Computed values

Calculations on an In atom (with a share of the trapped electrons; neighbours O at 2.16, 2.30, 2.33 and 2.42 Å; nearest metal Zn at 2.66 Å; 3.46 Å from the defect) at interstitial H (charge -1; as a hydroxyl; nearest metals Zn at 2.3 Å, Zn at 2.6 Å, Zn at 2.6 Å, In at 2.7 Å and Zn at 2.9 Å) in a-InGaZnO₄ model prepared by cooling at 3 K/ps with LAK on r²SCAN geometries (remark: such values missed their lab check, which had only other elements; a learned potential made the glass; metals trap two of the electrons, and in HSE06 such forms are almost never as stable as charge +1; includes a lasting rearrangement of the glass) yield a quadrupole coupling C_Q of ¹¹⁵In of -311 MHz and a field-gradient asymmetry η of 0.26.